{"compound": "W₂Mo₂SeSTe₆", "space_group": "Cm", "method": "PET-OMat-S (machine-learned potential)", "remark": "doubtful: it includes the strain energy of another functional's geometry", "excess enthalpy over a mechanical mixture of Imm2 WMoSTe₃ and Imm2 WMoSeTe₃ [meV/atom]": -0.128}